Relaxed structures from a DFT study of the reaction N-H* + P(NMe2)3 → N-P(NMe2)2* + HNMe2 (first ligand exchange) on β-Si3N4(0001) with 6.0 NH2 and 6.0 NH per nm²

They can include metastable forms, forms that only their symmetry keeps from distorting, and reference structures, such as a clean host or a free molecule. Many lattices were held, and may come from another functional. Learned potentials proposed many of the starting structures, and made any amorphous part.

A slab (6 C, 63 H, 72 N, 1 P and 45 Si atoms), relaxed in r2SCAN+rVV10 with the first 60 atoms held:
187
Lattice="13.1581 0 0 -6.5791 11.3953 0 0 0 27.5" pbc="T T F"
H 10.907 0.976 6
H 6.859 1.361 6
H 1.971 1.461 6
H 4.328 4.775 6
H 0.28 5.159 6
H 8.55 5.26 6
H -2.251 8.573 6
H 6.859 8.958 6
H 1.971 9.058 6
H 4.546 1.866 6.36
H -0.657 2.727 6.36
H 9.269 3.005 6.359
H -2.033 5.664 6.36
H 5.922 6.525 6.36
H 2.689 6.803 6.359
H 4.546 9.463 6.36
H -0.657 10.323 6.36
H -3.89 10.602 6.359
N 8.772 0 7.197
Si 10.487 0.212 7.197
Si 7.731 1.379 7.197
Si 1.52 2.207 7.197
N -0.203 2.392 7.197
N 4.609 2.426 7.197
N 8.752 2.779 7.197
N 2.193 3.798 7.197
Si 3.908 4.011 7.197
Si 1.152 5.177 7.197
Si 8.099 6.006 7.197
N -1.97 6.225 7.197
N 6.376 6.191 7.197
N 2.173 6.577 7.197
N -4.386 7.597 7.197
Si -2.672 7.809 7.197
Si 7.731 8.975 7.197
Si 1.52 9.804 7.197
N -0.203 9.989 7.197
N 4.609 10.023 7.197
N -4.406 10.375 7.197
N 4.386 0 8.649
N 10.985 1.02 8.649
N 1.97 1.372 8.649
N 6.783 1.406 8.649
Si 5.059 1.591 8.649
Si -1.152 2.42 8.649
Si 9.251 3.586 8.649
N -2.193 3.799 8.649
N 4.406 4.818 8.649
N 0.203 5.205 8.649
N 8.549 5.171 8.649
Si -1.52 5.389 8.649
Si 5.427 6.218 8.649
Si 2.672 7.384 8.649
N 4.386 7.597 8.649
N -2.173 8.617 8.649
N 1.97 8.969 8.649
N 6.782 9.003 8.649
Si 5.059 9.188 8.649
Si -1.152 10.017 8.649
Si -3.908 11.183 8.649
N 8.772 0 10.126
Si 10.493 0.2 10.1
Si 7.738 1.39 10.101
Si 1.506 2.207 10.102
N -0.218 2.392 10.094
N 4.618 2.413 10.095
N 8.759 2.793 10.094
N 2.194 3.798 10.133
Si 3.914 3.999 10.102
Si 1.16 5.188 10.101
Si 8.085 6.007 10.101
N -1.961 6.211 10.095
N 6.36 6.19 10.095
N 2.182 6.588 10.093
N -4.386 7.597 10.133
Si -2.664 7.797 10.102
Si 7.738 8.988 10.101
Si 1.505 9.805 10.098
N -0.22 9.99 10.093
N 4.619 10.01 10.094
N -4.398 10.389 10.095
N 1.95 8.97 11.547
N 4.386 0.002 11.648
N 10.993 1.003 11.552
N 1.952 1.375 11.556
N 6.795 1.42 11.556
Si 5.077 1.589 11.558
Si -1.162 2.407 11.555
Si 9.247 3.6 11.556
N -2.192 3.798 11.647
N 4.413 4.8 11.558
N 0.216 5.215 11.555
N 8.533 5.174 11.556
Si -1.503 5.384 11.555
Si 5.416 6.207 11.557
Si 2.666 7.399 11.554
N 4.386 7.597 11.648
N -2.167 8.6 11.556
N 6.796 9.017 11.556
Si 5.075 9.185 11.556
Si -1.163 10.007 11.555
Si -3.911 11.199 11.556
N -0.158 2.416 12.939
N 4.571 2.454 12.944
N 8.753 2.727 12.939
N -2.015 6.249 12.938
N 6.423 6.221 12.938
N 2.174 6.519 12.933
N -0.158 10.017 12.936
N 4.564 10.049 12.94
N -4.4 10.32 12.938
Si 10.476 0.229 13.015
Si 7.728 1.361 13.015
Si 1.536 2.206 13.019
Si 3.899 4.025 13.021
Si 1.146 5.157 13.016
Si 8.117 6.007 13.017
Si -2.678 7.822 13.017
Si 7.728 8.958 13.015
Si 1.538 9.806 13.007
N 2.195 3.795 13.184
N -4.383 7.596 13.183
N 2.194 11.393 13.156
H 4.156 1.82 13.629
H 9.515 2.67 13.617
H -0.501 3.091 13.624
H -2.436 5.616 13.619
H 2.928 6.481 13.62
H 6.087 6.905 13.618
H 4.112 9.417 13.605
H -3.639 10.272 13.618
H -0.49 10.701 13.618
N 10.891 1.132 14.427
N 6.751 1.282 14.442
N 2.097 1.372 14.427
N 4.336 4.934 14.428
N 0.144 5.088 14.424
N 8.677 5.176 14.428
N -2.233 8.724 14.426
N 6.718 8.893 14.418
N 2.108 8.969 14.399
H -1.25 8.933 14.544
H 6.035 9.635 14.509
H 1.784 0.418 14.553
H 11.87 1.329 14.59
H 6.095 2.036 14.6
H 8.368 4.22 14.551
H 5.319 5.139 14.552
H -0.525 5.835 14.555
H 1.785 8.025 14.555
H 2.098 9.522 15.248
H 10.427 0.784 15.262
H 7.297 1.078 15.273
H 2.019 1.905 15.283
H 3.916 4.596 15.284
H 0.639 4.875 15.28
H 8.578 5.712 15.28
H -2.649 8.387 15.284
H 7.211 8.732 15.287
H 4.406 8.622 16.033
H 0.213 10.518 16.347
H 5.637 10.751 16.582
H 8.981 2.114 17.066
C 4.142 8.557 17.098
H -0.291 8.977 17.061
H 3.186 8.04 17.176
C 0.169 9.95 17.279
P 2.708 10.85 17.341
H 4.907 7.951 17.598
C 5.358 10.551 17.63
N 1.502 9.762 17.823
N 4.075 9.865 17.753
H -0.493 10.486 17.977
C 9.181 2.041 18.139
H 6.139 9.92 18.069
H 11.917 0.105 18.165
H 10.012 2.719 18.377
N 9.52 0.677 18.483
H 8.292 2.394 18.683
H 1.073 8.008 18.888
C 1.515 8.999 19.057
H 2.541 8.865 19.4
C 9.82 0.466 19.884
H 0.935 9.493 19.851
H 3.575 10.835 20.04
H 10.625 1.14 20.21
H 8.945 0.66 20.522

A slab (6 C, 63 H, 72 N, 1 P and 45 Si atoms), relaxed in r2SCAN+rVV10 with the first 60 atoms held:
187
Lattice="13.1581 0 0 -6.5791 11.3953 0 0 0 27.5" pbc="T T F"
H 10.907 0.976 6
H 6.859 1.361 6
H 1.971 1.461 6
H 4.328 4.775 6
H 0.28 5.159 6
H 8.55 5.26 6
H -2.251 8.573 6
H 6.859 8.958 6
H 1.971 9.058 6
H 4.546 1.866 6.36
H -0.657 2.727 6.36
H 9.269 3.005 6.359
H -2.033 5.664 6.36
H 5.922 6.525 6.36
H 2.689 6.803 6.359
H 4.546 9.463 6.36
H -0.657 10.323 6.36
H -3.89 10.602 6.359
N 8.772 0 7.197
Si 10.487 0.212 7.197
Si 7.731 1.379 7.197
Si 1.52 2.207 7.197
N -0.203 2.392 7.197
N 4.609 2.426 7.197
N 8.752 2.779 7.197
N 2.193 3.798 7.197
Si 3.908 4.011 7.197
Si 1.152 5.177 7.197
Si 8.099 6.006 7.197
N -1.97 6.225 7.197
N 6.376 6.191 7.197
N 2.173 6.577 7.197
N -4.386 7.597 7.197
Si -2.672 7.809 7.197
Si 7.731 8.975 7.197
Si 1.52 9.804 7.197
N -0.203 9.989 7.197
N 4.609 10.023 7.197
N -4.406 10.375 7.197
N 4.386 0 8.649
N 10.985 1.02 8.649
N 1.97 1.372 8.649
N 6.783 1.406 8.649
Si 5.059 1.591 8.649
Si -1.152 2.42 8.649
Si 9.251 3.586 8.649
N -2.193 3.799 8.649
N 4.406 4.818 8.649
N 0.203 5.205 8.649
N 8.549 5.171 8.649
Si -1.52 5.389 8.649
Si 5.427 6.218 8.649
Si 2.672 7.384 8.649
N 4.386 7.597 8.649
N -2.173 8.617 8.649
N 1.97 8.969 8.649
N 6.782 9.003 8.649
Si 5.059 9.188 8.649
Si -1.152 10.017 8.649
Si -3.908 11.183 8.649
Si 10.492 0.201 10.101
Si 7.739 1.389 10.1
Si 1.506 2.208 10.101
N -0.219 2.392 10.095
N 4.617 2.414 10.094
N 8.762 2.791 10.094
N 2.193 3.799 10.129
Si 3.913 3.998 10.1
Si 1.159 5.188 10.101
Si 8.086 6.007 10.1
N -1.963 6.21 10.096
N 6.36 6.191 10.094
N 2.181 6.59 10.095
N -4.387 7.597 10.131
Si -2.665 7.797 10.101
Si 7.738 8.988 10.1
Si 1.505 9.803 10.102
N -0.219 9.988 10.094
N 4.617 10.01 10.095
N -4.399 10.389 10.093
N 2.193 11.393 10.126
N 4.386 0.004 11.643
N 10.989 1.003 11.555
N 1.955 1.377 11.553
N 6.795 1.423 11.551
Si 5.078 1.59 11.556
Si -1.161 2.405 11.558
Si 9.249 3.598 11.556
N 4.411 4.803 11.554
N 0.216 5.218 11.555
N 8.534 5.173 11.554
Si -1.503 5.386 11.558
Si 5.413 6.209 11.553
Si 2.664 7.398 11.557
N -2.172 8.602 11.552
N 1.948 8.969 11.562
N 6.795 9.018 11.554
Si 5.075 9.185 11.556
Si -1.167 10.008 11.553
Si -3.909 11.201 11.552
N -2.191 3.798 11.654
N 4.383 7.599 11.652
N -0.156 2.405 12.94
N 4.579 2.457 12.942
N 8.75 2.727 12.939
N 6.421 6.233 12.931
N -2.007 6.26 12.938
N 2.178 6.52 12.947
N -0.166 10.016 12.934
N 4.563 10.054 12.937
N -4.4 10.326 12.933
Si 10.469 0.231 13.018
Si 7.718 1.363 13.017
Si 1.54 2.205 13.017
Si 3.901 4.022 13.016
Si 1.141 5.155 13.02
Si 8.114 6.013 13.007
Si -2.676 7.831 13.02
Si 7.734 8.963 13.011
Si 1.524 9.818 13.013
N 8.767 0.001 13.146
N 2.197 3.796 13.17
N -4.382 7.596 13.18
H 4.176 1.824 13.634
H 9.507 2.666 13.622
H -0.49 3.092 13.619
H 2.964 6.413 13.594
H 6.09 6.926 13.605
H 4.171 9.425 13.635
H -3.638 10.274 13.612
H -0.517 10.671 13.634
H -2.377 5.635 13.652
N 10.882 1.123 14.438
N 6.748 1.268 14.437
N 2.109 1.38 14.426
N 4.329 4.947 14.413
N 0.156 5.04 14.424
N 8.605 5.153 14.438
H 1.85 7.959 14.387
N -2.262 8.751 14.422
N 6.736 8.901 14.419
H 8.267 4.195 14.465
N 2.006 8.967 14.452
H 6.081 9.662 14.548
H 1.798 0.428 14.563
H 11.863 1.309 14.603
H 5.308 5.161 14.551
H -1.283 8.933 14.61
H 6.104 2.015 14.653
H -0.545 5.725 14.665
H 10.414 0.785 15.273
H 7.252 0.934 15.251
H 2.044 1.919 15.28
H 0.639 4.725 15.255
H 3.878 4.67 15.274
H 8.306 5.647 15.273
H 4.217 8.015 15.3
H -2.729 8.421 15.257
H 7.236 8.702 15.276
H -2.801 4.894 15.712
P 1.878 9.65 15.989
H 0.598 7.152 16.177
H -1.148 3.354 16.277
C 4.212 8.307 16.349
N -2.214 5.131 16.511
H -1.059 7.633 16.546
H 4.822 9.222 16.464
N 0.36 9.191 16.592
C -0.01 7.805 16.804
N 2.854 8.472 16.837
H 4.706 7.51 16.917
H -3.484 6.723 16.988
H -1.489 10.13 16.957
C -1.638 3.922 17.071
H -0.055 11.149 17.186
C -0.452 10.141 17.321
C -3.018 5.859 17.473
H 10.778 3.263 17.557
H -0.885 4.183 17.825
H 9.341 5.254 17.941
H 0.134 7.496 17.852
H -2.381 6.24 18.28
C 2.857 8.711 18.274
H -0.471 9.922 18.402
H 1.839 8.868 18.637
H 3.461 9.591 18.56
H 3.272 7.837 18.787

A slab (6 C, 63 H, 72 N, 1 P and 45 Si atoms), relaxed in r2SCAN+rVV10 with the first 60 atoms held:
187
Lattice="13.1581 0 0 -6.5791 11.3953 0 0 0 27.5" pbc="T T F"
H 10.907 0.976 6
H 6.859 1.361 6
H 1.971 1.461 6
H 4.328 4.775 6
H 0.28 5.159 6
H 8.55 5.26 6
H -2.251 8.573 6
H 6.859 8.958 6
H 1.971 9.058 6
H 4.546 1.866 6.36
H -0.657 2.727 6.36
H 9.269 3.005 6.359
H -2.033 5.664 6.36
H 5.922 6.525 6.36
H 2.689 6.803 6.359
H 4.546 9.463 6.36
H -0.657 10.323 6.36
H -3.89 10.602 6.359
N 8.772 0 7.197
Si 10.487 0.212 7.197
Si 7.731 1.379 7.197
Si 1.52 2.207 7.197
N -0.203 2.392 7.197
N 4.609 2.426 7.197
N 8.752 2.779 7.197
N 2.193 3.798 7.197
Si 3.908 4.011 7.197
Si 1.152 5.177 7.197
Si 8.099 6.006 7.197
N -1.97 6.225 7.197
N 6.376 6.191 7.197
N 2.173 6.577 7.197
N -4.386 7.597 7.197
Si -2.672 7.809 7.197
Si 7.731 8.975 7.197
Si 1.52 9.804 7.197
N -0.203 9.989 7.197
N 4.609 10.023 7.197
N -4.406 10.375 7.197
N 4.386 0 8.649
N 10.985 1.02 8.649
N 1.97 1.372 8.649
N 6.783 1.406 8.649
Si 5.059 1.591 8.649
Si -1.152 2.42 8.649
Si 9.251 3.586 8.649
N -2.193 3.799 8.649
N 4.406 4.818 8.649
N 0.203 5.205 8.649
N 8.549 5.171 8.649
Si -1.52 5.389 8.649
Si 5.427 6.218 8.649
Si 2.672 7.384 8.649
N 4.386 7.597 8.649
N -2.173 8.617 8.649
N 1.97 8.969 8.649
N 6.782 9.003 8.649
Si 5.059 9.188 8.649
Si -1.152 10.017 8.649
Si -3.908 11.183 8.649
N 8.773 0 10.126
Si 10.494 0.2 10.101
Si 7.739 1.39 10.099
Si 1.506 2.208 10.101
N -0.219 2.392 10.094
N 4.616 2.414 10.094
N 8.76 2.793 10.095
N 2.193 3.799 10.133
Si 3.914 3.999 10.101
Si 1.158 5.189 10.102
Si 8.085 6.006 10.102
N -1.963 6.211 10.095
N 6.361 6.19 10.094
N 2.181 6.589 10.094
N -4.386 7.597 10.133
Si -2.665 7.797 10.101
Si 7.738 8.988 10.102
Si 1.507 9.806 10.099
N -0.219 9.988 10.093
N 4.619 10.01 10.094
N -4.399 10.39 10.095
N 6.794 1.42 11.549
N 1.954 8.971 11.55
N 4.387 0.001 11.647
N 10.993 1.001 11.554
N 1.953 1.377 11.556
Si 5.077 1.589 11.555
Si -1.163 2.407 11.556
Si 9.243 3.6 11.559
N 4.411 4.803 11.555
N 0.214 5.218 11.556
N 8.531 5.175 11.557
Si -1.506 5.384 11.556
Si 5.416 6.208 11.556
Si 2.668 7.4 11.554
N 4.386 7.597 11.647
N -2.168 8.6 11.555
N 6.795 9.018 11.557
Si 5.074 9.184 11.557
Si -1.163 10.006 11.554
Si -3.91 11.2 11.556
N 10.963 3.797 11.65
N -0.153 2.426 12.935
N 4.567 2.456 12.937
N 8.744 2.726 12.943
N -2.019 6.25 12.938
N 6.421 6.223 12.939
N 2.173 6.527 12.938
N -0.158 10.013 12.934
N 4.56 10.047 12.939
N -4.401 10.323 12.938
Si 10.475 0.226 13.017
Si 7.719 1.357 13.014
Si 1.54 2.212 13.017
Si 3.9 4.027 13.018
Si 1.145 5.163 13.017
Si 8.116 6.01 13.018
Si -2.681 7.825 13.018
Si 7.725 8.962 13.018
Si 1.538 9.806 13.009
N 8.772 -0.001 13.16
N 2.195 3.802 13.184
N -4.385 7.599 13.185
H 4.16 1.822 13.625
H 9.515 2.66 13.613
H -0.494 3.105 13.617
H -2.443 5.617 13.619
H 2.929 6.485 13.623
H 6.083 6.905 13.618
H 4.131 9.415 13.618
H -3.64 10.273 13.618
H -0.49 10.705 13.608
N 10.92 1.137 14.411
N 6.722 1.252 14.417
N 2.1 1.377 14.425
N 4.34 4.931 14.426
N 0.143 5.095 14.427
N 8.675 5.173 14.426
N -2.236 8.727 14.426
N 6.721 8.899 14.426
N 2.092 8.989 14.43
H 1.789 0.423 14.548
H 11.903 1.347 14.53
H 8.366 4.215 14.532
H -0.528 5.844 14.546
H -1.253 8.939 14.543
H 6.051 9.649 14.538
H 6.072 1.996 14.623
H 5.322 5.136 14.553
H 1.757 8.043 14.566
H 7.19 0.884 15.24
H 10.492 0.845 15.282
H 2.023 1.907 15.284
H 3.917 4.595 15.281
H 0.649 4.911 15.283
H 8.57 5.696 15.286
H -2.646 8.381 15.284
H 7.224 8.719 15.285
H 1.948 9.559 15.258
H 8.653 2.319 16.066
H 4.284 9.548 16.215
H 10.119 3.107 16.663
C 9.242 2.522 16.964
H 5.95 0.049 17.082
H 4.872 10.978 17.098
H 2.421 8.249 17.158
C 4.403 10 17.212
P 2.05 11.334 17.33
N 9.656 1.272 17.583
H 8.632 3.137 17.647
H 5.074 9.358 17.793
N 3.131 10.117 17.925
C 2.539 8.796 18.108
C 6.057 0.052 18.17
H 11.355 2.036 18.541
N 0.866 11.239 18.531
H 5.672 1.008 18.553
H 1.562 8.879 18.585
H -1.153 10.645 18.578
C 10.441 1.481 18.788
H 3.193 8.201 18.754
H 10.721 0.521 19.224
H 9.888 2.064 19.541
C 1.12 11.21 19.957
H 2.167 10.969 20.14
H 7.465 0.778 20.433
H 0.502 10.441 20.442

A slab (6 C, 63 H, 72 N, 1 P and 45 Si atoms), relaxed in r2SCAN+rVV10 with the first 60 atoms held:
187
Lattice="13.1581 0 0 -6.5791 11.3953 0 0 0 27.5" pbc="T T F"
H 10.907 0.976 6
H 6.859 1.361 6
H 1.971 1.461 6
H 4.328 4.775 6
H 0.28 5.159 6
H 8.55 5.26 6
H -2.251 8.573 6
H 6.859 8.958 6
H 1.971 9.058 6
H 4.546 1.866 6.36
H -0.657 2.727 6.36
H 9.269 3.005 6.359
H -2.033 5.664 6.36
H 5.922 6.525 6.36
H 2.689 6.803 6.359
H 4.546 9.463 6.36
H -0.657 10.323 6.36
H -3.89 10.602 6.359
N 8.772 0 7.197
Si 10.487 0.212 7.197
Si 7.731 1.379 7.197
Si 1.52 2.207 7.197
N -0.203 2.392 7.197
N 4.609 2.426 7.197
N 8.752 2.779 7.197
N 2.193 3.798 7.197
Si 3.908 4.011 7.197
Si 1.152 5.177 7.197
Si 8.099 6.006 7.197
N -1.97 6.225 7.197
N 6.376 6.191 7.197
N 2.173 6.577 7.197
N -4.386 7.597 7.197
Si -2.672 7.809 7.197
Si 7.731 8.975 7.197
Si 1.52 9.804 7.197
N -0.203 9.989 7.197
N 4.609 10.023 7.197
N -4.406 10.375 7.197
N 4.386 0 8.649
N 10.985 1.02 8.649
N 1.97 1.372 8.649
N 6.783 1.406 8.649
Si 5.059 1.591 8.649
Si -1.152 2.42 8.649
Si 9.251 3.586 8.649
N -2.193 3.799 8.649
N 4.406 4.818 8.649
N 0.203 5.205 8.649
N 8.549 5.171 8.649
Si -1.52 5.389 8.649
Si 5.427 6.218 8.649
Si 2.672 7.384 8.649
N 4.386 7.597 8.649
N -2.173 8.617 8.649
N 1.97 8.969 8.649
N 6.782 9.003 8.649
Si 5.059 9.188 8.649
Si -1.152 10.017 8.649
Si -3.908 11.183 8.649
N 8.773 -0.001 10.13
Si 10.492 0.201 10.101
Si 7.738 1.388 10.101
Si 1.505 2.208 10.102
N -0.219 2.391 10.094
N 4.617 2.413 10.094
N 8.76 2.791 10.093
N 2.193 3.798 10.133
Si 3.914 3.998 10.1
Si 1.161 5.19 10.101
Si 8.086 6.005 10.101
N -1.962 6.211 10.094
N 6.36 6.19 10.094
N 2.183 6.592 10.096
N -4.386 7.596 10.13
Si -2.665 7.796 10.1
Si 7.739 8.986 10.099
Si 1.506 9.804 10.105
N -0.219 9.989 10.092
N 4.618 10.011 10.095
N -4.4 10.389 10.094
N 4.383 -0.001 11.644
N 10.991 1.002 11.555
N 1.948 1.375 11.557
N 6.794 1.416 11.554
Si 5.076 1.584 11.555
Si -1.163 2.408 11.556
Si 9.245 3.597 11.556
N -2.193 3.797 11.647
N 4.413 4.801 11.554
N 0.217 5.22 11.556
N 8.534 5.172 11.554
Si -1.504 5.384 11.554
Si 5.418 6.206 11.556
Si 2.667 7.406 11.557
N -2.171 8.6 11.552
N 1.949 8.975 11.561
N 6.797 9.014 11.553
Si 5.077 9.185 11.553
Si -1.166 10.005 11.551
Si -3.914 11.198 11.556
N 4.389 7.599 11.654
N -0.157 2.429 12.94
N 4.562 2.45 12.935
N 8.75 2.721 12.936
N -2.013 6.249 12.937
N 6.426 6.213 12.937
N 2.189 6.516 12.937
N -0.166 10.009 12.929
N 4.571 10.059 12.936
N -4.405 10.32 12.941
Si 10.47 0.234 13.019
Si 7.72 1.357 13.02
Si 1.537 2.21 13.019
Si 3.898 4.021 13.013
Si 1.148 5.162 13.016
Si 8.121 6.004 13.016
Si -2.675 7.822 13.016
Si 7.728 8.954 13.012
Si 1.523 9.805 13.037
N 2.195 3.798 13.183
N -4.38 7.594 13.177
N 2.192 11.39 13.179
H 4.147 1.817 13.62
H 9.508 2.665 13.619
H -0.487 3.123 13.612
H -2.436 5.616 13.618
H 2.961 6.439 13.601
H 6.099 6.907 13.611
H 4.227 9.419 13.646
H -3.638 10.263 13.614
H -0.517 10.655 13.636
N 10.905 1.155 14.414
N 6.718 1.292 14.423
N 2.103 1.376 14.423
N 4.346 4.925 14.421
N 0.147 5.104 14.425
N 8.682 5.173 14.424
N -2.238 8.721 14.427
N 6.723 8.857 14.414
H 1.811 0.414 14.54
H 11.883 1.399 14.501
H 5.334 5.119 14.534
H -0.523 5.854 14.535
H 1.837 7.986 14.512
N 1.913 8.994 14.497
H 6.059 2.044 14.57
H 8.38 4.216 14.553
H -1.255 8.904 14.584
H 6.026 9.572 14.567
H 2.672 9.326 15.08
H 10.544 0.781 15.284
H 7.201 1.038 15.275
H 2.017 1.9 15.284
H 3.94 4.57 15.278
H 0.662 4.946 15.283
H 8.619 5.705 15.281
H -2.693 8.399 15.272
H 7.208 8.632 15.273
H 4.85 7.45 15.866
H 6.301 11.192 15.905
H 1.637 11.125 16.669
C 12.947 0.122 16.945
C 4.972 7.192 16.921
H -0.101 1.214 16.951
H 5.934 6.673 17.036
H 1.471 8.698 17.144
P 4.306 9.808 17.066
H 4.174 6.482 17.195
H -5.878 11.081 17.383
H 9.36 0.717 17.618
N 4.936 8.39 17.737
N 5.173 11.132 17.671
C 2.124 11.241 17.652
N 2.879 10.049 18.03
C 1.993 8.89 18.095
H 7.92 0.031 18.396
H 2.556 7.998 18.371
H 1.237 9.067 18.868
C 11.754 0.2 19.048
H 11.795 1.296 19.067
C 5.12 8.154 19.155
H 6.138 7.799 19.363
H 4.42 7.392 19.533
H 4.263 11.269 19.548
H 6.047 11.221 19.607
H 4.948 9.07 19.717

A slab (6 C, 63 H, 72 N, 1 P and 45 Si atoms), relaxed in r2SCAN+rVV10 with the first 60 atoms held:
187
Lattice="13.1581 0 0 -6.5791 11.3953 0 0 0 27.5" pbc="T T F"
H 10.907 0.976 6
H 6.859 1.361 6
H 1.971 1.461 6
H 4.328 4.775 6
H 0.28 5.159 6
H 8.55 5.26 6
H -2.251 8.573 6
H 6.859 8.958 6
H 1.971 9.058 6
H 4.546 1.866 6.36
H -0.657 2.727 6.36
H 9.269 3.005 6.359
H -2.033 5.664 6.36
H 5.922 6.525 6.36
H 2.689 6.803 6.359
H 4.546 9.463 6.36
H -0.657 10.323 6.36
H -3.89 10.602 6.359
N 8.772 0 7.197
Si 10.487 0.212 7.197
Si 7.731 1.379 7.197
Si 1.52 2.207 7.197
N -0.203 2.392 7.197
N 4.609 2.426 7.197
N 8.752 2.779 7.197
N 2.193 3.798 7.197
Si 3.908 4.011 7.197
Si 1.152 5.177 7.197
Si 8.099 6.006 7.197
N -1.97 6.225 7.197
N 6.376 6.191 7.197
N 2.173 6.577 7.197
N -4.386 7.597 7.197
Si -2.672 7.809 7.197
Si 7.731 8.975 7.197
Si 1.52 9.804 7.197
N -0.203 9.989 7.197
N 4.609 10.023 7.197
N -4.406 10.375 7.197
N 4.386 0 8.649
N 10.985 1.02 8.649
N 1.97 1.372 8.649
N 6.783 1.406 8.649
Si 5.059 1.591 8.649
Si -1.152 2.42 8.649
Si 9.251 3.586 8.649
N -2.193 3.799 8.649
N 4.406 4.818 8.649
N 0.203 5.205 8.649
N 8.549 5.171 8.649
Si -1.52 5.389 8.649
Si 5.427 6.218 8.649
Si 2.672 7.384 8.649
N 4.386 7.597 8.649
N -2.173 8.617 8.649
N 1.97 8.969 8.649
N 6.782 9.003 8.649
Si 5.059 9.188 8.649
Si -1.152 10.017 8.649
Si -3.908 11.183 8.649
N 8.773 0 10.133
Si 10.494 0.2 10.102
Si 7.739 1.39 10.102
Si 1.506 2.208 10.101
N -0.218 2.392 10.092
N 4.619 2.413 10.094
N 8.76 2.792 10.095
N 2.193 3.798 10.133
Si 3.915 3.998 10.101
Si 1.159 5.189 10.101
Si 8.085 6.006 10.102
N -1.962 6.212 10.093
N 6.36 6.19 10.094
N 2.181 6.59 10.093
N -4.386 7.597 10.133
Si -2.665 7.797 10.101
Si 7.737 8.987 10.102
Si 1.506 9.804 10.102
N -0.219 9.99 10.092
N 4.618 10.01 10.095
N -4.399 10.389 10.094
N 4.386 0.001 11.643
N 10.994 1.002 11.556
N 1.949 1.375 11.556
N 6.797 1.42 11.558
Si 5.078 1.586 11.555
Si -1.164 2.41 11.552
Si 9.246 3.6 11.558
N -2.194 3.799 11.644
N 4.415 4.799 11.556
N 0.216 5.219 11.555
N 8.529 5.173 11.558
Si -1.505 5.386 11.554
Si 5.416 6.207 11.555
Si 2.667 7.401 11.554
N 4.386 7.596 11.645
N -2.167 8.6 11.554
N 1.948 8.971 11.555
N 6.794 9.019 11.557
Si 5.073 9.183 11.557
Si -1.164 10.007 11.552
Si -3.911 11.198 11.554
N -0.154 2.441 12.931
N 4.558 2.447 12.936
N 8.761 2.719 12.94
N -2.02 6.249 12.936
N 6.421 6.224 12.938
N 2.181 6.516 12.931
N -0.16 10.026 12.932
N 4.555 10.042 12.939
N -4.398 10.322 12.937
Si 10.48 0.225 13.02
Si 7.728 1.359 13.021
Si 1.537 2.21 13.017
Si 3.899 4.022 13.016
Si 1.148 5.159 13.015
Si 8.116 6.01 13.018
Si -2.681 7.824 13.016
Si 7.725 8.964 13.018
Si 1.533 9.803 13.02
N 2.196 3.797 13.185
N -4.385 7.599 13.181
N 2.196 11.39 13.191
H 4.137 1.813 13.617
H 9.518 2.665 13.624
H -0.481 3.142 13.599
H -2.448 5.616 13.614
H 2.938 6.476 13.615
H 6.089 6.917 13.611
H 4.145 9.415 13.632
H -3.638 10.27 13.617
H -0.497 10.706 13.615
N 10.952 1.137 14.412
N 6.717 1.296 14.422
N 2.085 1.37 14.426
H 11.931 1.401 14.412
N 4.352 4.921 14.424
N 0.143 5.094 14.42
N 8.675 5.176 14.425
N -2.232 8.723 14.423
N 2.063 8.943 14.412
N 6.725 8.893 14.423
H 1.781 0.411 14.538
H 6.047 2.044 14.54
H 8.377 4.217 14.549
H 5.337 5.126 14.532
H -0.537 5.834 14.538
H 1.737 7.993 14.526
H -1.249 8.936 14.535
H 6.02 9.607 14.56
H 10.73 0.647 15.272
H 7.208 1.095 15.283
H 1.989 1.894 15.286
H 3.951 4.568 15.284
H 0.636 4.898 15.281
H 8.599 5.705 15.284
H -2.634 8.369 15.281
H 7.219 8.697 15.284
H 2.069 9.447 15.289
H 3.274 6.917 16.073
H 9.013 0.07 16.263
H 5.724 7.037 16.258
H 12.806 0.06 16.408
P 4.325 9.671 17.049
C 3.206 7.201 17.134
C 5.587 7.293 17.32
H 2.272 7.74 17.294
C 2.194 11.293 17.316
H 1.104 11.195 17.406
C 6.429 11.312 17.473
H 6.441 7.89 17.646
N 4.342 8.014 17.563
H -5.658 11.1 17.593
H 3.186 6.282 17.732
N 2.838 10.079 17.782
H 9.078 0.79 17.887
H 5.576 6.362 17.898
H -0.365 0.861 17.996
N 5.633 10.212 17.98
H 1.405 9.611 19.242
C 2.49 9.748 19.153
H 2.981 8.818 19.443
C 5.859 9.912 19.38
H 6.92 9.687 19.556
H 5.273 9.039 19.669
H 2.787 10.54 19.857
H 5.586 10.757 20.03
